Computed values

Ru2Ge3 (P-4c2), +3% biaxial strain in the (001) plane, other dimensions held; PET-OMat-S (machine-learned potential); ΔE vs. the undeformed cell: 33.19 meV per atom; average in-plane stress (tensile positive): 10.56 GPa
SnSi₄ (C2/m, #12); PET-OMAD-S (machine-learned potential); K0: 74 GPa
TaPO₅ (P4/nmm, #129); HSE06; calculated lowest direct band-gap energy E_dir: 6.022 eV
VRh (Pm-3m); GGA-PBEsol; total magnetic moment per atom: 0.80 Bohr magnetons per atom
CrAu4 (I4/m); GGA-PBEsol (remark: not the ground state; without LO-TO splitting); highest phonon wavenumber at q = 0 (without LO–TO splitting): 185 cm⁻¹
TiMo₇ (P4/mmm, #123), -3% equibiaxial strain in (001), other strain components zero; r²SCAN; N(E) within ~0.2 eV of EF: 0.460 states/eV per atom; ΔE vs. the undeformed cell: 56.90 meV per atom; average in-plane stress (tensile positive): -21.00 GPa
CuNiGe₃O₈ (Cm, #8), under biaxial strain of -0.75% in the (100) plane; HISS; atomic volume: 10.0 Å^3/atom
IrAuSn4 (P4/mmm); rVV10; calculated energy gap: 0.00 eV
Sr₂RuAgSi₂ (P-4m2, #115); GGA-PBEsol (remark: without LO-TO splitting); highest phonon wavenumber at q = 0 (without LO–TO splitting): 321 cm⁻¹
BaYCa₂Pt (P4/mmm, #123); GGA-PBEsol; Hill-averaged shear modulus GH: 17.18 GPa; Young's modulus E in the Hill approximation: 44.29 GPa; elastic constant C11: 60.53 GPa; elastic constant C12: 18.19 GPa; elastic constant C13: 18.21 GPa; elastic constant C33: 89.25 GPa
Ca2ThTeS3 (Amm2); r²SCAN+D3(BJ)-ATM; static dielectric constant κ: 12.2
1T-VS₂; r²SCAN+rVV10; N(E) within ~0.4 eV of EF: 0.536 states/eV per atom; spin polarization near the Fermi level: 71.48 %; maximum site-projected spin moment: 1.105 Bohr magnetons
SrCaB₄C₄ (I422, #97); TPSS (remark: doubtful: it includes the strain energy of another functional's geometry); ΔE_mix vs. I4/mcm CaB₂C₂ and I4/mcm SrB₂C₂: 11.59 meV per atom
Pt₂Cu₅Ni (I4/mmm, #139); HSE06; atomic volume: 12.6 Å^3/atom
SrZrGe2O7 (C2); SevenNet-l3i5 (machine-learned potential); K0: 111 GPa
BeCuAgGeS₄ (I-4, #82); PET-MAD-S 1.6 (machine-learned potential) (remark: without LO-TO splitting); highest phonon wavenumber at q = 0 (without LO–TO splitting): 547 cm⁻¹